Simulation summary

DFT-LDA predicts that ZrPtGe4 (space group P2/m) (remark: doubtful: it includes the strain energy of another functional's geometry) has a formation energy of -0.17 eV per atom.
SG4 gives Ca<sub>2</sub>AlGaSn<sub>2</sub>H<sub>2</sub> (space group No. 156) (remark: doubtful: it includes the strain energy of another functional's geometry) a formation energy of -0.39 eV per atom.
DFT-LDA predicts that Cd<sub>4</sub>HgSe<sub>5</sub> (space group No. 82) (remark: doubtful: it includes the strain energy of another functional's geometry) has a formation energy of -0.45 eV per atom.
SevenNet-0 (machine-learned potential) gives TaCr2Co5 (space group Cmmm) a formation energy of -0.02 eV per atom.
r²SCAN predicts that CrFe<sub>4</sub>Rh (space group No. 216) (remark: doubtful) has a formation energy of 0.20 eV per atom.
GGA-PBEsol gives WCo<sub>3</sub>Ni<sub>4</sub> (space group No. 139) a formation energy of -0.01 eV per atom.
DFT-LDA predicts that TiNb2Si2C5 (space group P3m1) (remark: doubtful: it includes the strain energy of another functional's geometry) has a formation energy of 0.05 eV per atom.
HSE gives SnC (space group R3m) a formation energy of 0.77 eV per atom.